Crystal  Case  Theory  Remark  Result
an O vacancy with 2 N in place of 2 O beside it near the interface of amorphous HfO2 on amorphous In3GaZn2O8  0.5 Å into the amorphous In3GaZn2O8 from interface 1  HISS  one site in one model; a lower structure may be missing; involves a charge at which two N have bonded as N2 or its anion; the defect moves or rebonds away from this site; not checked against measurements  passivation reaction energy (negative if exothermic) exchanging atoms with N2 molecules and O2 molecules (Fermi level at mid-gap of amorphous In3GaZn2O8) 3.03 eV
loss of one F atom from adsorbed Hf(NH)F to the Hf/N-terminated HfN(100) surface, leaving Hf(NH)* and F*  -  rev-vdW-DF2  -  Hf-F distance in the transition state (breaking bond) 3.52 Å; magnitude of the transition state's imaginary frequency (rigid slab) 105 cm-1; net Bader charge on the adsorbate in the transition state -0.97 e; zero-point correction to the forward barrier -0.03 eV